Calculated properties

compound, space group, method, ΔE_mix vs. Fd-3m Mg2GeO4 and Fd-3m Zn2GeO4 [meV/atom]
rhombohedral Ge2 Mg3 O8 Zn1, R-3m, vdW-DF-C09, -4.282